First-principles data

Task: estimate the HSE06 ΔSCF on r²SCAN+rVV10 geometries result for a surface Hf atom (bonded to 5 O, and to O of the adsorbate; 1.2 Å below the adsorbate-free surface's top heavy atom) beside reacted O3 (split into HO2 (with H from the slab, on Hf) and H2NO (with NH2 from the slab, with no bond to the surface)) on aminated monoclinic HfO2(001) (bridging NH2: 3.8 nm⁻², bridging OH: 3.8 nm⁻²) (areal coverage of 0.95 per square nanometer) (remark: its lab check passed, but had no case like this; the surface is metastable, as it has a lower form; its calibration, in a metal, may not carry over; other products may be lower; less sure for a transition metal in a compound).
Answer: core-level Hf 4f7/2 binding energy (from the vacuum level of the adsorbate-free surface, calibrated to one measured line) 20.65 eV

Task: estimate the r²SCAN-D4/SMD//B3LYP-D4 with no outer waters result for the aqueous conversion of [Fe(C10H12N2O8)]²⁻ (distorted octahedral, quintet, ligand bound by 2 amine N and 4 carboxyl O) to [Fe(C10H12N2O8)(H2O)]²⁻ (octahedral, quintet, ligand bound by 2 amine N and 3 carboxyl O) (balanced by liquid water; ligand, in any protonation state: ethylenediaminetetraacetate) (remark: not checked against measurements).
Answer: standard Gibbs energy change at 25 °C 18.4 kJ/mol

Task: estimate the DFT (r2SCAN) result for an O atom (bonded to 3 In and 1 Zn; 2.99 Å from the defect) at an O vacancy with one H 2.7 Å away (charge -1; as H on metal; the missing O was bonded to 1 In, 1 Ga and 1 Zn; the metals nearest to the vacant site are Ga at 1.6 Å, Zn at 1.7 Å, In at 2.3 Å, Zn at 3.2 Å and Zn at 3.7 Å) in amorphous In-Ga-Zn oxide (In:Ga:Zn = 5:1:6) (remark: not checked against measurements; a learned potential made the glass; it may ionize in a larger cell; metals trap two of the electrons, and in HSE06 such forms are almost never as stable as charge +1; without the cell's charged background, about 0.2 eV higher per unit of positive charge; with the core hole its sign may differ).
Answer: initial-state O 1s binding-energy shift (relative to its element's mean in the defect-free film) -0.55 eV and initial-state O 1s binding-energy shift (relative to the same atom without the defect) -0.10 eV

Q: What does PBEsol on rescaled r²SCAN geometries give for an unsupported (110) film with a thickness of 0.7 nm, made of cubic niobium (Im-3m, cubic) (slab of 3 atomic layers, ordered H adlayer (6.4 atoms/nm²) on the top surface)?
A: The density of states at the Fermi level (per atom of the conductor) is 1.19 states/(eV atom).

Q: What does DFT (PBEsol) give for a 6-atom Mg cluster on the β-Si3N4(10-10) surface with NH2 and NH groups at 4.5 and 4.5 per nm², respectively (best structure from the search, no reaction with the substrate) (remark: the same calculation in r2SCAN+rVV10 missed its lab check)?
A: The binding energy per atom against isolated adatoms (positive if bound) is 0.57 eV, the energy to detach one atom as an isolated adatom is 0.59 eV, the energy per atom relative to the bulk metal is 0.89 eV, the binding energy per atom against free atoms (positive if bound) is 0.82 eV, the energy to split into adsorbed clusters of 4 and 2 atoms is 0.92 eV and the energy to split into adsorbed clusters of 3 and 3 atoms is 1.13 eV.

Q: What does rev-vdW-DF2 on r²SCAN+rVV10 geometries give for the reaction Nb-O + H2S → Nb-SH + H-O of one molecule with one Nb-O bond in amorphous phase of Nb2O5 (one bond chosen as representative, 1.94 Å long, coordination 7 O at the attacked Nb and 2 Nb at the leaving O, angle at that O 166°) (remark: barely checked against measurements; a learned potential made the glass; other bonds change too; probably about 0.2 eV too low, to judge by coupled cluster on molecules; the search is unsure in glasses with a metal; the attacked bond doesn't fully break)?
A: The transition-state energy (relative to the free gas and the empty glass) is 0.75 eV and the activation barrier (from the molecule's lowest state beside the bond) is 0.29 eV.

Q: What does r²SCAN + T-matrix and Boltzmann transport give for Pd(Ga) in gallium nitride (neutral defect with 3 unpaired electrons, directionally averaged) (remark: this method missed its lab check; leaves out scattering by the defect's spin or reorientation)?
A: The lattice thermal conductivity at 300 K (1e17 defects/cm³) is 240 W/(m K), the lattice thermal conductivity at 300 K (1e18 defects/cm³) is 236 W/(m K), the lattice thermal conductivity at 300 K (1e19 defects/cm³) is 206 W/(m K), the lattice thermal conductivity at 300 K (1e20 defects/cm³) is 123 W/(m K) and the lattice thermal conductivity at 300 K (1e21 defects/cm³) is 49.1 W/(m K).

Task: estimate the r²SCAN on r²SCAN+rVV10 geometries result for a C atom (bonded to 3 H and C; C-C 1.50 Å) of intact adsorbed acetylacetone (enol) on hydroxyl-covered wurtzite-type ZnO(0001) bearing 5.6 bridge-bonded OH groups per square nanometer (areal coverage of 0.92 per square nanometer) (remark: the slab has an unscreened polarization field; at best metastable, as a reacted form is lower; a bond of the surface opens).
Answer: Bader charge of C (ground state) -0.03 e, Bader charge of C (with the core hole, counting its charge) -1.15 e and adsorbate's gain of Bader electrons with the core hole (which overstates the charge transfer) 0.19

Task: estimate the r²SCAN+rVV10 result for the removal of one surface atom as YCl3(g) on initially bare bixbyite Y2O3(111), after adsorbing 9.3 HCl per nm² (1.94 nm² cell) (remark: not checked against measurements; a rebuilt layer, which a real surface needn't reach; an upper bound).
Answer: removal energy (at the easiest site found, with any ligands taken from the surface) 3.12 eV

Task: estimate the harmonic transition-state theory on r²SCAN+rVV10//rev-vdW-DF2 result for the reaction Ir(Me-amd)(CO)2* → Ir(CO)2* + Me-amd* on Ir(111) precovered with 6.2 CH3 per nm² (1.61 nm² cell, Me-amd: N,N'-dimethylacetamidinate) (remark: the same calculation in rev-vdW-DF2 missed its lab check on clean surfaces' barriers; a lower path may have been missed; the saddle is mainly another motion than the bond's breaking; may be too fast, as any rise to the separated fragments isn't counted).
Answer: log10 of the forward rate constant in s⁻¹ (200 °C) 0.7, log10 of the forward rate constant in s⁻¹ (300 °C) 2.6, log10 of the forward rate constant in s⁻¹ (400 °C) 3.9 and log10 of the reaction probability per collision from the gas (300 °C, if the layer doesn't block it) 0.0

Task: estimate the r²SCAN+rVV10 result for the reaction O-H* + InEt3 → O-InEt2* + C2H6 (first ligand exchange) on a-InGaZnO4 (6.9 OH/nm²) (1.16 nm² surface cell) (remark: one patch of a glass that a learned potential made).
Answer: highest occupied level of the slab (before the step, relative to vacuum) -5.86 eV, lowest unoccupied level of the slab (before the step, relative to vacuum) -3.99 eV and change in the cell's outward dipole (at the transition state, from the surface before the step) 0.10 e Å

Q: What does DFT (PBEsol) give for the band of the antisymmetric Mo-F stretch of F bonded to Mo and W (mixed with the W-F stretch of F bonded to Mo and W; 2 modes per cell) at the reacting site after the step MoF6 → MoF5* + F* on bare W(110) (1.1 nm² cell) (remark: the product may have lower forms)?
A: The mean length of the stretching bonds is 2.025 Å.

Task: estimate the ωB97M-V//ωB97X-D3(BJ) result for gaseous CoCpF.
Answer: ground-state spin multiplicity 4

Q: What does r²SCAN+rVV10 give for the etch step *InBr2 + HBr(g) → *InBr2-Br + H (on 1 Br), where Br is shared with In (HBr splitting its H-Br bond; once the site has reacted with 2 HBr) on clean bixbyite In2O3(111) surface (1.78 nm² supercell) (remark: the reference surface relaxed to a lower form; the site starts with other ligands than the equation's)?
A: The highest occupied level of the slab (before the step, relative to vacuum) is -6.37 eV, the lowest unoccupied level of the slab (before the step, relative to vacuum) is -4.98 eV and the change in the cell's outward dipole (at the transition state, from the surface before the step) is -0.13 e Å.

Q: What does r²SCAN+rVV10 with HSE06 band edges give for Gd on Sb's site in BiSbTe3 (P2/m) (an ordered alloy, in the growth that favours it most, with chemical potentials relative to the elements of -3.86 eV for Gd and 0 eV for Sb) (remark: an unsure finite-size correction; the guest's 4f shell is frozen; not checked against measurements)?
A: The formation energy with Fermi level at valence band top (charge 0) is 0.25 eV and the formation energy with Fermi level in mid gap is 0.25 eV.

Q: What does DFT (r2SCAN) give for V(O) in rhombohedral lanthanum aluminate (R-3c, rhombohedral) (total magnetic moment 1 μB for q = +1 and 0 μB for q = 0) (remark: such energies were too low in their lab check)?
A: The vertical emission energy if radiative (electron capture at charge +1) is 0.29 eV, the vertical photoionization energy (electron release from charge 0) is 2.21 eV, the vertical emission energy if radiative (hole capture at charge 0) is 2.18 eV and the vertical photoionization energy (hole release from charge +1) is 4.10 eV.